1. tetragonal Y₂VAsO₈ (space group I4̄m2, No. 119), (100) slab, 7.1 Å film: HSE06 hybrid DFT theoretical min. direct gap 5.254 eV
2. orthorhombic GeS₂ (space group Fdd2, No. 43), (100) slab, 11.9 Å film: BEEF-vdW (remark: doubtful: the cells may differ in a second way, such as a distortion that only some of them made, so their differences needn't come from the stated change) VBM depth below vacuum 6.50 eV
3. monoclinic ordered Sn₀.₂₅Ge₀.₅Si₀.₂₅Se₂ (space group P2, No. 3): GW (G₀W₀@r²SCAN) theoretical largest energy gap near the Fermi level 2.865 eV, theoretical highest occupied to lowest unoccupied eigenvalue gap 2.865 eV
4. monoclinic Sc₃Ag₃Te₄Se₂ (space group C2/m, No. 12): HSE06 hybrid DFT (remark: doubtful: it includes the strain energy of another functional's geometry) ΔH_mix relative to ScAgTe₂ (P3̄m1) and ScAgSe₂ (P3̄m1) 5.801 meV per atom